Calculations on the electron-induced loss of a singly charged chlorine cation from gas-phase CHCl2Br leaving neutral CHClBr and 2 free electrons with r2SCAN-D4//ωB97X-D3(BJ) yield a thermochemical threshold Eth(0 K) of 16.02 eV. Calculations on an O atom (bonded to 2 In, 1 Ga and 1 Zn at 1.86 to 2.29 Å) in InGaZnO4 in the amorphous phase (defect-free, quenched sample 1) with LAK on r2SCAN geometries (remark: such values missed their lab check; a learned potential made the glass) yield a C_Q (e²qQ/h) of ¹⁷O of -1.99 MHz. Calculations on a surface Ru atom (bonded to O and 9 Ru, and to Si of the adsorbate; 1.2 Å below the adsorbate-free surface's top heavy atom; one of 2 alike) beside reacted Si2Cl6 (split into Cl4Si2 (on O and Ru) and 2 × Cl (on Ru)) on O-precovered Ru(0001) (0.25 ML, hcp sites, 2×2) (coverage 0.99 per nm²) with PBEsol ΔSCF on r2SCAN+rVV10 geometries (remark: its lab check passed, but had no case like this; other products may be lower) yield a Ru 3d5/2 core-level binding energy (CLBE, Fermi-level reference, aligned to one measured peak) of 279.77 eV and a binding energy offset of the ruthenium 3d5/2 photoemission peak from the substrate's own peak of -0.22 eV. With transition-state theory on optB88-vdW//r2SCAN+rVV10, we obtain for Hf(NO3)4 adsorbed on a full inhibitor layer of bis(dimethylamino)dimethylsilane (bound by SiMe2(NMe2)2 + H* → SiC4H12N* + C2H7N; 2.1 per nm²) on amorphous SiO2 surface bearing 4.1 OH groups per nm² (1.45 nm² cell) (remark: not checked against measurements; one patch of a glass that a learned potential made; the slab has a lower form; with estimated vibrations) a decadic logarithm of the molecular desorption rate constant in s⁻¹ at 150 °C of 10.0, a decadic logarithm of the molecular desorption rate constant in s⁻¹ at 250 °C of 11.5 and a decadic logarithm of the molecular desorption rate constant in s⁻¹ at 350 °C of 12.5. With r2SCAN+rVV10//rev-vdW-DF2, we obtain for the reaction CH3CH(CH3)NCHCH* → CH3CH(CH3)N* + C2H2* on Ni/Si-terminated NiSi(111) (remark: not checked against measurements) a ΔE_rxn (species adsorbed separately) of -0.23 eV. With DD-r2SCAN, we obtain for a molybdenum interstitial in 4H-SiC (P63mc, No. 186) (net spin 1 μB at charge +1 and 0 μB at charge 0) a (+/0) charge transition level above the VBM of 2.09 eV and a (+/0) charge transition level below the CBM of 1.42 eV. Calculations on a self-supporting film (orientation (111), thickness 1.91 nm) of Au (Fm-3m, No. 225) (8 atomic layers, 300 K, current along [1-21]) with RPBE on rescaled r2SCAN geometries (remark: not checked against measurements) yield a ballistic Landauer conductance per unit width at μ − EF = -0.2 eV of 19.7 G₀/nm, a ballistic Landauer conductance per unit width at μ − EF = -0.1 eV of 19.9 G₀/nm, a ballistic Landauer conductance per unit width at μ − EF = +0.1 eV of 20.6 G₀/nm and a ballistic Landauer conductance per unit width at μ − EF = +0.2 eV of 20.9 G₀/nm. With ωB97M-V/SMD//B3LYP-D4, we obtain for Ge–Si bond oxidation in GeH(SiH3)F-SiH3 (SiGe model cluster) by aqueous HO2⁻ (3 further explicit waters, etchant at 1 mol/L, multistep oxidation) (remark: this method missed its lab check; the vibrations don't confirm a saddle) an electronic energy of the second transition state relative to the separated reactants (Si-O forms and Ge-O breaks) of -44.2 kJ/mol. With r2SCAN-D4//ωB97X-D3(BJ), we obtain for gaseous WOI (name: iodooxotungsten) (remark: the doublet is spin-contaminated, so the true gap may differ much) a doublet-state electronic energy with respect to the quartet state of 0.40 eV. Calculations on polar orthorhombic (Pca21) Hf0.5Zr0.5O2 with Yb on 12.5% of the cation sites and compensating vacancies on 3.12% of the O sites (stress-free, one quasi-random Hf14Zr14Yb4O62 cell, single domain, axis 1 the long one and 3 along the polarization as counted from fluorite) with r2SCAN+rVV10 (remark: not checked against measurements) yield an e31 piezoelectric coefficient of 0.12 C/m2, an e32 piezoelectric coefficient of -1.12 C/m2, an e15 piezoelectric coefficient of 0.23 C/m2 and an e24 piezoelectric coefficient of 0.76 C/m2. Calculations on an O atom (bonded to 4 Ga; to 3 Ga without the defect; 2.13 Å from the defect) at an O vacancy (charge +2; the missing O was bonded to 3 Ga; nearest metals Ga at 1.8 Å, Ga at 2.2 Å, Ga at 2.4 Å, Ga at 2.4 Å and Ga at 3.2 Å) in Ga2O3 in the amorphous phase with HSE06 on r2SCAN geometries (remark: such values missed their lab check; a learned potential made the glass; includes a lasting rearrangement of the glass) yield a C_Q (e²qQ/h) of ¹⁷O of -3.64 MHz. With DD-PBE0, we obtain for oxygen interstitial (O_i) in amorphous Ga-Zn oxide with Ga:Zn = 2:1 (at a site where it rests at charge 0 as a peroxide ion, with O bonded to Ga at 2.04 Å, Ga at 2.21 Å, and O bonded to Zn at 1.94 Å, Ga at 2.03 Å) (remark: a learned potential made the glass; not checked against measurements, and a related check on crystals missed; one site in one model) a (0/2-) charge transition level below the CBM of 2.31 eV and a (0/2-) charge transition level above the VBM of 2.35 eV. With B3LYP-D4/C-PCM, we obtain for the third transition state in the aqueous cleavage of the Si-O bond of Si(CH2SiH3)(OH)2-OSiH3 (a cluster model of a low-k film or a silane's monolayer) by H3PO4 (3 further explicit waters, etchant at 1 mol/L, associative path; at this point: Si-O breaks and 2 H transfers) a length of the Si–O bond to the leaving group of 2.032 angstrom and an imaginary frequency magnitude of 686 cm-1. Calculations on the etch step (*Si)2(*SiCl)SiCl + H2O(g) → (*Si)2(*SiCl)Si(OH) + HCl(g) (H2O replacing Cl) on Cl-terminated Si(100)-(2×1) (one Cl per dimer atom) (1.18 nm² cell) with HSE06-D3(BJ)//r2SCAN+rVV10 with a ωB97M-V cluster correction (remark: not checked against measurements) yield a reactant adsorption energy (negative if bound) of -0.33 eV, a reaction energy from separated reactants to separated products of 0.17 eV, an energy of the adsorbed products relative to the separated reactants of 0.21 eV and an energy required to desorb the volatile reaction product of -0.03 eV. Calculations on Ru migration by the interstitial mechanism in MoC (P-6m2) with HSE06 on r2SCAN geometries (remark: not checked against measurements; a hybrid on so coarse a k-mesh is unreliable in a metal) yield an Em in the (001) plane of 1.24 eV. With r2SCAN+rVV10, we obtain for SiCl4 adsorbed on hydroxylated wurtzite ZnO(10-10), with 3.0 terminal OH, 3.0 bridging OH and 3.0 H2O per nm² (coverage 0.75 per nm², intact) (remark: partly dissociated, with a bond stretched by over 18%; at best metastable, as a reacted form is lower in r2SCAN+rVV10; a bond of the surface opens) an energy cost of deforming the surface to its adsorbed geometry of 3.66 eV, an adsorbate contribution to the deformation energy of 4.86 eV, an adsorbate-surface interaction energy E_int at the adsorbed geometry of -9.39 eV, a non-local van der Waals contribution to the adsorption energy of -0.63 eV, a ΔZPE of adsorption of 0.03 eV and a harmonic wavenumber of the highest-frequency adsorbate mode of 677 cm-1.